Computed values

Task: estimate the r²SCAN+U result for AlVSbO₆ in P4₂nm.
Answer: average second-order on-site IFC of Al atoms 278 N/m, average second-order on-site IFC of V atoms 386 N/m, average second-order on-site IFC of Sb atoms 573 N/m and average second-order on-site IFC of O atoms 265 N/m

Task: estimate the r2SCAN result for MgH₂Se₂O₈ in P2₁/c.
Answer: average second-order on-site IFC of Mg atoms 150 N/m, average second-order on-site IFC of H atoms 224 N/m, average second-order on-site IFC of Se atoms 985 N/m and average second-order on-site IFC of O atoms 321 N/m

Task: estimate the r²SCAN+rVV10 result for MgGaAlTe₂Se₂ in P1.
Answer: average second-order on-site IFC of Mg atoms 86 N/m, average second-order on-site IFC of Ga atoms 142 N/m, average second-order on-site IFC of Al atoms 154 N/m, average second-order on-site IFC of Te atoms 114 N/m and average second-order on-site IFC of Se atoms 121 N/m

Task: estimate the r²SCAN+rVV10 result for CaSn2Te3 in Immm.
Answer: average second-order on-site IFC of Ca atoms 60 N/m, average second-order on-site IFC of Sn atoms 41 N/m and average second-order on-site IFC of Te atoms 59 N/m

Task: estimate the r2SCAN result for orthorhombic perovskite NdRhO₃.
Answer: average second-order on-site IFC of Nd atoms 212 N/m, average second-order on-site IFC of Rh atoms 428 N/m and average second-order on-site IFC of O atoms 191 N/m

Q: What does r2SCAN give for SrYAgSe₂S in Cmcm?
A: The average second-order on-site IFC of Ag atoms is 71 N/m, the average second-order on-site IFC of Sr atoms is 50 N/m, the average second-order on-site IFC of Y atoms is 105 N/m, the average second-order on-site IFC of Se atoms is 88 N/m and the average second-order on-site IFC of S atoms is 104 N/m.

Q: What does r2SCAN give for Ba₂NbWN₅ in Cmc2₁?
A: The average second-order on-site IFC of Ba atoms is 105 N/m, the average second-order on-site IFC of Nb atoms is 412 N/m, the average second-order on-site IFC of W atoms is 761 N/m and the average second-order on-site IFC of N atoms is 236 N/m.

Q: What does r2SCAN give for Rb2Cd2(SO4)3 in P213?
A: The average second-order on-site IFC of Rb atoms is 30 N/m, the average second-order on-site IFC of Cd atoms is 139 N/m, the average second-order on-site IFC of S atoms is 1230 N/m and the average second-order on-site IFC of O atoms is 355 N/m.

Q: What does r²SCAN+U give for La₂CoHfO₆ in P2₁/c?
A: The average second-order on-site IFC of La atoms is 180 N/m, the average second-order on-site IFC of Co atoms is 156 N/m, the average second-order on-site IFC of Hf atoms is 394 N/m and the average second-order on-site IFC of O atoms is 159 N/m.

Task: estimate the r²SCAN+rVV10 result for ordered Ba₀.₅Sr₀.₂₅Ca₀.₂₅S in P2/m.
Answer: average second-order on-site IFC of Ba atoms 84 N/m, average second-order on-site IFC of Sr atoms 87 N/m, average second-order on-site IFC of Ca atoms 64 N/m and average second-order on-site IFC of S atoms 73 N/m

Task: estimate the r2SCAN result for Ba₅Ru₂O₉(O₂) in C2/c.
Answer: average second-order on-site IFC of Ba atoms 97 N/m, average second-order on-site IFC of Ru atoms 563 N/m and average second-order on-site IFC of O atoms 165 N/m

Task: estimate the r2SCAN result for Ni in Fm-3m.
Answer: average second-order on-site IFC of Ni atoms 162 N/m